According to r²SCAN+D4, tetradymite-type Sb2Te2Se (space group R-3m) has a net spin moment of 0.00 μB per atom.
According to PBE, NbFe3Co4 (space group Im-3m) has a net spin moment of 1.70 μB per atom.
At the PBE level, orthorhombic YNiGa2 intermetallic (space group Cmcm) shows a net spin moment of 0.00 μB per atom.
At the r²SCAN level, trigonal Fe2Ru(CN)6 (space group P-31m) shows a net spin moment of 0.00 μB per atom.
According to HSE06, orthorhombic lithium iron vanadium oxide Li2Fe3VO8 (space group Imm2) has a net spin moment of 0.36 μB per atom.
According to r²SCAN, cubic potassium magnesium beryllium fluoride K2MgBeF6 (space group Fm-3m) has a net spin moment of 0.00 μB per atom.
According to PBE, monoclinic rubidium aluminum telluride RbAlTe2 (space group C2/c) has a net spin moment of 0.00 μB per atom.
According to rev-vdW-DF2, tetragonal zirconium iodide ZrI (space group P4/nmm) has a net spin moment of 0.00 μB per atom.
According to r²SCAN, NiPd (space group Fd-3m) has a net spin moment of 0.57 μB per atom.
According to r²SCAN, rhombohedral indium molybdenum sulfide In17Mo4S32 (space group R3m) (remark: the magnetic order is undecided) has a net spin moment of 0.02 μB per atom.
At the HSEsol level, monoclinic cesium lead bromide CsPbBr3 (space group C2/c) shows a net spin moment of 0.00 μB per atom.
At the r²SCAN level, hexagonal sodium manganese telluride NaMn3Te4 (space group P6_3/mmc) (remark: the magnetic order is undecided) shows a net spin moment of 0.00 μB per atom.
At the r²SCAN level, monoclinic lithium nickel hydride Li2Ni5H7 (space group C2/m) shows a net spin moment of 0.00 μB per atom.
According to r²SCAN, TiVRe2 (space group Fm-3m) has a net spin moment of 0.00 μB per atom.
According to HSE06, rhombohedral RaSiF6 (space group R-3m) has a net spin moment of 0.00 μB per atom.
According to r²SCAN+U, monoclinic iron oxide Fe3O4 (space group P2/m) has a net spin moment of 0.00 μB per atom. In experiments on Fe3O4 (magnetite, Fd-3m), the saturation moment per atom is 0.586 μB (0 K).